Simulation summary

| formula | symmetry | system | experiment | functional | remark | result |
|---|---|---|---|---|---|---|
| CrCuAl | I4mm | - | - | mBEEF | not the ground state; doubtful | cell volume per atom 12.2 A^3/atom |
| AlPd3 | Cmmm, orthorhombic | lattice fixed to that of Ni3Al | - | HSE03 | - | calculated bandgap energy 0.00 eV |
| HfS2Se4Ti2 | P3m1, trigonal | lattice fixed to that of HfZr2S2Se4 | - | rev-vdW-DF2 | - | B0 20 GPa |
| Cu4Zn2SiGeS8 | C2 | +3% uniaxial strain along [010] | - | HSE | - | calculated bandgap energy 2.33 eV |
| HfTi2Pd4Sb4 | Ama2 | - | - | HSE | - | mass density 8.402 g cm⁻³; mean distance to the closest neighbouring atom 2.623 Å; length of lattice vector a 8.770 Å; b-axis length 8.767 Å; lattice parameter c 12.21 Å; ⟨dNN⟩ (Pd site, 7-fold coordination) 2.658 Å |
| ordered Sc2Se1.5Te1.5 | R-3m, rhombohedral | - | - | r2SCAN+rVV10 | doubtful: it includes the strain energy of another functional's geometry | E_f -1.64 eV/atom |
| GaHfMg2 | P4/mmm, tetragonal | - | - | SCAN+rVV10 | - | E_f -0.19 eV/atom |
| Al2Ta2TiW3 | Pm, monoclinic | - | - | HSE | - | calculated bandgap energy 0.00 eV |
| C10H5ClO3 | P-1, triclinic | - | - | BEEF-vdW | doubtful: it includes the strain energy of another functional's geometry | E_f -0.28 eV/atom |
| O2PbZn | P4mm, tetragonal | lattice fixed to that of SnZnO2 | - | r2SCAN+rVV10 | - | mean distance to the closest neighbouring atom 2.108 Å; ⟨dNN⟩ (Pb site, 4-fold coordination) 2.297 Å |
| Ni (nickel) | - | - | saturation moment per atom 0.62 μB (fcc) | OFR2 | - | magnetization M 0.67 μ_B/atom |
| NiTiO3 (nickel(II) titanate) | R32, rhombohedral | (0001)-plane biaxial strain: -1.5% | unstrained NiTiO3 (hexagonal, R-3): density 5 g/cm³ (298 K) | r²SCAN | not the ground state | length of lattice vector a 4.928 Å; lattice parameter c 28.02 Å; mass density 5.226 g cm⁻³; mean distance to the closest neighbouring atom 1.945 Å; shortest bond length from O to its first coordination sphere 1.924 Å; d_max from O to its first coordination shell 2.121 Å |
| C4H12Br6O4Ta2 | P-1, triclinic | - | - | HSE06+D3(BJ) | without LO-TO splitting | highest Γ-point phonon frequency 3197 cm^-1 |
| spinel zirconium(IV) nitride | - | - | Zr3N4 (phase not stated): density 5.9 g/cm³ | r²SCAN | - | mass density 5.732 g cm⁻³; mean distance to the closest neighbouring atom 2.136 Å; length of lattice vector a 9.142 Å; minimum distance from Zr to any other atom 2.105 Å |
| CoNiPt2 | P-6m2 | - | - | SOGGA | - | cell volume per atom 12.9 A^3/atom |
| S7TeVW3 | P3m1, trigonal | - | - | r2SCAN+D3(BJ) | - | calculated bandgap energy 0.00 eV |